{"compound": "amorphous In-Ga-Zn oxide (In:Ga:Zn = 2:1:2)", "system": "O atom (neighbours Ga at 1.82 Å (which has 4 O), Zn at 2.02 Å (3 O), In at 2.31 Å (6 O), In at 2.42 Å (6 O); 3.15 Å from the defect) at an O vacancy holding one H (charge +1; as H on metal; the missing O was bonded to 3 In and 1 Zn; nearest metals In at 1.8 Å, Zn at 2.0 Å, In at 2.2 Å, Ga at 3.5 Å and Zn at 3.7 Å)", "method": "HSE06 ΔSCF on r2SCAN geometries", "remark": "not checked against measurements; a learned potential made the glass; includes a lasting rearrangement of the glass; without the cell's charged background, about 0.2 eV higher per unit of positive charge", "O 1s BE shift vs. mean O BE of the defect-free film [eV]": 0.24}
{"compound": "hexagonal lanthanum(III) oxide", "space_group": "#164", "system": "Sn_La defect, net magnetization 1 μB (q = -2), 0 μB (q = -3)", "method": "DD-r2SCAN", "remark": "one charge is never the lowest (negative U); the same atoms are lower as another defect; the host also self-traps holes; such values missed their lab check", "vertical transition energy for radiative hole capture, initial charge state -3 [eV]": 3.82, "optical ionization energy (vertical) for hole detrapping from charge -2 [eV]": 5.78}
{"compound": "Ta on Mo's site in amorphous Mo2C", "system": "mean over sites", "method": "PBEsol on r2SCAN geometries", "remark": "not checked against measurements; a learned potential made the glass", "E_sub (vs. bulk Ta and bulk Mo) [eV]": -0.41}
{"compound": "zinc-blende ZnSe", "space_group": "F-43m", "system": "Se on Zn's site, charge 0, atom: Se with 3 Zn at 2.37 to 2.38 Å, 3.3 Å from the defect", "method": "HSE06 ΔSCF on r2SCAN geometries", "remark": "such values missed their lab check, which had only other elements", "Se 3d binding energy shift with respect to the pristine bulk [eV]": -0.85}